Calculated properties

Q: What does r2SCAN meta-GGA give for HfTaIn4 (space group P4/mmm) (+2% biaxial strain in the (001) plane)?
A: The lowest optical phonon at the zone centre (negative if imaginary) is 63.01 cm⁻¹.

Task: estimate the r2SCAN meta-GGA result for AlB2N2P (space group I-4m2).
Answer: computed band gap 1.43 eV

Task: estimate the HSE06 hybrid DFT result for HfMoS8Sn2 (space group C2/m) (at 1 GPa).
Answer: computed band gap 0.00 eV

Q: What does PBEsol+D3 give for Mg3Te2Cl2 (space group I213)?
A: The shear modulus (Hill average) is 10.93 GPa, the Young's modulus (Hill average) is 30.04 GPa, the elastic constant C11 is 48.49 GPa, the elastic constant C12 is 35.51 GPa and the elastic constant C44 is 15.50 GPa.

Q: What does DFT (PBEsol) give for LaPdGa (space group P-6m2)?
A: The density of states within about 0.2 eV of the Fermi level is 0.812 states/eV per atom, the mean Fermi velocity is 4.370 10⁵ m/s, the shear modulus (Hill average) is 15.46 GPa, the Young's modulus (Hill average) is 43.54 GPa, the elastic constant C11 is 127.3 GPa and the elastic constant C12 is 108.5 GPa.

Q: What does DFT (PBEsol) give for La2MgZn (space group Fm-3m)?
A: The volume is 27.2 Å³ per atom.

Q: What does r2SCAN meta-GGA give for CaLaCoCu (space group Amm2)?
A: The lowest optical phonon at the zone centre (negative if imaginary) is 65.89 cm⁻¹.

Q: What does r2SCAN meta-GGA give for AgCl6Ta (space group R-3) (remark: without LO-TO splitting)?
A: The highest zone-center phonon frequency is 377 cm⁻¹.

Q: What does PET-OMat-S (machine-learned potential) give for Cu3Ni (space group R-3m)?
A: The lowest optical phonon at the zone centre (negative if imaginary) is -27.70 cm⁻¹.

Task: estimate the AM05 result for Ba5OSb2Se (space group P4/mmm).
Answer: bulk modulus 37 GPa

Q: What does r2SCAN meta-GGA give for CuHf2Sb3 (space group P-4m2)?
A: The lowest optical phonon at the zone centre (negative if imaginary) is 62.27 cm⁻¹.

Task: estimate the r2SCAN meta-GGA result for Ca2LaNiSr (space group P4/mmm).
Answer: resistivity times mean free path, ρλ (along c) 21.30 10⁻¹⁶ Ω m²

Q: What does r2SCAN+SOC give for PbSe2Te3Zn4 (space group R3m) (on the lattice of CdZn4Se2Te3)?
A: The computed smallest direct gap is 1.003 eV.

Q: What does DFT (PBEsol) give for Na2MoO2Se2 (space group C2/c)?
A: The mean electron effective mass is 1.12 electron masses.

Q: What does r2SCAN+D3(BJ) give for Al2As2InP (space group P3m1) (+1% uniaxial strain along [0001])?
A: The computed band gap is 1.25 eV.

Task: estimate the r2SCAN+SOC result for GeSb2Se2Te2 (space group R-3m) (+2% biaxial strain in the (10-10) plane).
Answer: density of states within about 0.2 eV of the Fermi level 0.139 states/eV per atom, energy relative to the unstrained cell 5.591 meV/atom and mean in-plane stress, positive in tension 1.546 GPa